With r2SCAN, we obtain for monoclinic Au₄Mg₂Zn (space group C2/m) a ρλ product along the least favorable axis of 14.1 ×10⁻¹⁶ Ω m².
Calculations on Sc3Pt2Zn (space group P-3m1) with r2SCAN yield a ρλ product along the least favorable axis of 16.8 ×10⁻¹⁶ Ω m².
Calculations on tetragonal Pt₉Rh₂Zn (space group P4/mmm) with r2SCAN yield a ρλ product along the least favorable axis of 17.6 ×10⁻¹⁶ Ω m².
With r2SCAN, we obtain for orthorhombic Ge₄TiY (space group Amm2) a ρλ product along the least favorable axis of 61.0 ×10⁻¹⁶ Ω m².
With r2SCAN, we obtain for ZrPSe (space group Immm) a ρλ product along the least favorable axis of 327 ×10⁻¹⁶ Ω m².
With r2SCAN, we obtain for hexagonal Hf₆PdTe₂ (space group P-62m) a ρλ product along the least favorable axis of 133 ×10⁻¹⁶ Ω m².
Calculations on tetragonal MoNb₂Ta (space group I4/mmm) with r2SCAN yield a ρλ product along the least favorable axis of 6.78 ×10⁻¹⁶ Ω m².
With r2SCAN, we obtain for hexagonal Ca₂Ir₃Nb (space group P6₃/mmc) a ρλ product along the least favorable axis of 19.1 ×10⁻¹⁶ Ω m².
With r2SCAN, we obtain for AlB2-type B₂Ho a ρλ product along the least favorable axis of 14.3 ×10⁻¹⁶ Ω m².
Calculations on tetragonal Co₃MnTi₄ (space group P4/mmm) with r2SCAN yield a ρλ product along the least favorable axis of 18.1 ×10⁻¹⁶ Ω m² and a transport spin polarization Pt of 47 %.
With r2SCAN, we obtain for orthorhombic GaLa₄Pd₃ (space group Pmm2) a ρλ product along the least favorable axis of 39.9 ×10⁻¹⁶ Ω m².
With r2SCAN, we obtain for tetragonal CLa₂Sc₂Si₂ (space group I4/mmm) a ρλ product along the least favorable axis of 189 ×10⁻¹⁶ Ω m².
Calculations on tetragonal Ga₂Ti₂W (space group P4/mbm) with r2SCAN yield a ρλ product along the least favorable axis of 16.1 ×10⁻¹⁶ Ω m².
With r2SCAN, we obtain for trigonal Cu₂Mg₃Pd (space group P-3m1) a ρλ product along the least favorable axis of 9.47 ×10⁻¹⁶ Ω m².
Calculations on trigonal Fe₇Ti₅ (space group P-3m1) with r2SCAN yield a ρλ product along the least favorable axis of 17.3 ×10⁻¹⁶ Ω m² and a transport spin polarization Pt of 16 %.
With r2SCAN, we obtain for tetragonal AgCu₂SbSe₄ (space group I-42m) a ρλ product along the least favorable axis of 637 ×10⁻¹⁶ Ω m².
With r2SCAN, we obtain for orthorhombic In₅Pd₂Sr (space group Immm) a ρλ product along the least favorable axis of 24.6 ×10⁻¹⁶ Ω m².
Calculations on rhombohedral Fe₃Ni₂ (space group R-3m) with r2SCAN yield a ρλ product along the least favorable axis of 10.6 ×10⁻¹⁶ Ω m² and a transport spin polarization Pt of 60 %.
With r²SCAN+rVV10, we obtain for tetragonal Ce₂Sb (space group I4/mmm) a ρλ product along the least favorable axis of 68.3 ×10⁻¹⁶ Ω m² and a transport spin polarization Pt of 16 %.
With r2SCAN, we obtain for tetragonal Rh₂SbSr₅ (space group I4/mcm) a ρλ product along the least favorable axis of 57.6 ×10⁻¹⁶ Ω m² and a transport spin polarization Pt of -4 %.
With r2SCAN, we obtain for trigonal Al₂Ge₂Mg (space group P-3m1) a ρλ product along the least favorable axis of 146 ×10⁻¹⁶ Ω m².
With r2SCAN, we obtain for orthorhombic Ir₃Mo₂Rh₃ (space group Amm2) a ρλ product along the least favorable axis of 11.2 ×10⁻¹⁶ Ω m².
With r2SCAN, we obtain for Mg2Pd3Au3 (space group Pmmm) a ρλ product along the least favorable axis of 19.1 ×10⁻¹⁶ Ω m².
Calculations on trigonal Mg₂RhZn₆ (space group P-3m1) with r2SCAN yield a ρλ product along the least favorable axis of 15.0 ×10⁻¹⁶ Ω m².